{"compound": "Al4Si12C15", "space_group": "I-43m, #217", "method": "HSE06", "energy of formation [eV per atom]": -0.13}
{"compound": "VAgTeO5", "space_group": "P2_1/c, #14", "method": "HSE06", "calculated least direct gap [eV]": 3.86}
{"compound": "HfTi5C3", "space_group": "C2/m", "method": "r2SCAN", "volume [Å³ per atom]": 13.7}
{"compound": "Ir3RhSi2", "space_group": "P2_1/m, #11", "system": "(210) surface", "method": "r2SCAN", "work function [eV]": 5.08}
{"compound": "Pd17Se15", "space_group": "Pm-3m", "method": "r2SCAN", "density [g/cm³]": 8.13, "energy above competing phases [meV/atom]": -5, "cohesive energy [eV/atom]": 3.74, "states at Fermi level [per eV per atom]": 0.43, "experiment": "density = 8.34 g/cm³ (X-ray density, X-ray diffraction)"}
{"compound": "Cu4Mg3WO8", "space_group": "R-3m", "method": "HSE06", "net moment [μB per atom]": 0.00}
{"compound": "Zn2InAsTe2", "space_group": "Imm2", "method": "r2SCAN+rVV10", "shear modulus [GPa]": 26, "Young's modulus [GPa]": 67}
{"compound": "BeZn3Te4", "space_group": "P-43m, #215", "method": "the study of doping limits (r2SCAN+rVV10, against HSE06's band edges)", "n-type doping limit below the conduction-band bottom [eV]": 1.06, "p-type doping limit above the valence-band top [eV]": -0.69, "lower doping limit [eV]": -0.69}